DFT results

* NiGaSn (space group F-43m), O_i^{×}, relative to the pure elements, supercell of 24 atoms: OFR2 (remark: doubtful: it includes the strain energy of another functional's geometry) defect formation energy 1.18 eV